Computed values

Crystal & Symmetry & Case & Functional & Ionization energy [eV] \\
\hline
sodium cerate (Na$_2$CeO$_3$) & #12 & (10$\bar{1}$) face & r2SCAN & 4.5 \\
SrLaMgTaO$_6$ & #4 & (001) face & r2SCAN & 4.6 \\
Sb2SiO5 & Cmc21 & (110) surface & r2SCAN & 6.0 \\
chromium(III) tantalate (CrTaO$_4$) & #109 & (100) face & r2SCAN+rVV10 & 6.5 \\
AgBeGaO$_3$ & #160 & (11$\bar{2}$0) face & r2SCAN & 5.5 \\
Zn3V2O8 & P4332 & (110) surface & r2SCAN & 7.3 \\
K$_2$HgTe & #225 & (111) face & r2SCAN+rVV10 & 3.7 \\
NaLaTa$_2$O$_7$ & #91 & (110) face & r2SCAN & 6.2 \\
In2Ge2O7 & Fd-3m & (110) surface & r2SCAN & 6.8 \\
apatite-type pentastrontium chloride tris(phosphate) & - & (10$\bar{1}$2) face & r2SCAN & 5.1 \\
scheelite-type yttrium vanadate & #88 & (001) face & r2SCAN & 7.6 \\
ZnBe$_4$Te$_5$ & #82 & (120) face & r2SCAN & 5.5 \\